{"formula": "tetragonal NaLiMnO₂", "sg": "#115", "xc": "DFT (r2SCAN)", "largest atomic moment [μB]": 3.79, "magnetisation [T]": 0.00, "lead of parallel spins over the best other order [meV per magnetic atom]": -153}
{"formula": "cubic potassium hexachlorotechnetate", "sg": "#225", "xc": "r2SCAN+rVV10", "largest atomic moment [μB]": 2.06, "magnetisation [T]": 0.00, "lead of parallel spins over the best other order [meV per magnetic atom]": -13}
{"formula": "monoclinic (NO₂)CoNF₄", "sg": "#8", "xc": "r2SCAN+U+rVV10", "largest atomic moment [μB]": 3.06, "magnetisation [T]": 0.00, "lead of parallel spins over the best other order [meV per magnetic atom]": -85}
{"formula": "hexagonal Fe₆Ge₂B", "sg": "#189", "xc": "DFT (r2SCAN)", "largest atomic moment [μB]": 2.51, "magnetisation [T]": 1.56, "size of the spin polarisation at Fermi level [%]": 72, "lead of parallel spins over the best other order [meV per magnetic atom]": 38}
{"formula": "orthorhombic NpIrPtGaSi", "sg": "#67", "xc": "DFT (r2SCAN)", "largest atomic moment [μB]": 3.60, "magnetisation [T]": 0.00, "size of the spin polarisation at Fermi level [%]": 0.0, "lead of parallel spins over the best other order [meV per magnetic atom]": -22}
{"formula": "tetragonal Mn₉Be₄Al₃", "sg": "#139", "xc": "DFT (r2SCAN)", "largest atomic moment [μB]": 3.50, "magnetisation [T]": 1.14, "size of the spin polarisation at Fermi level [%]": 44, "lead of parallel spins over the best other order [meV per magnetic atom]": -60.8}
{"formula": "orthorhombic MnTi₇Ta₂O₂₀", "sg": "#65", "xc": "r2SCAN+U", "largest atomic moment [μB]": 4.09, "magnetisation [T]": 0.00, "lead of parallel spins over the best other order [meV per magnetic atom]": -9}
{"formula": "orthorhombic ordered NiTe₀.₂₅Se₀.₇₅", "sg": "#25", "xc": "DFT (r2SCAN)", "largest atomic moment [μB]": 1.08, "magnetisation [T]": 0.00, "size of the spin polarisation at Fermi level [%]": 0.0}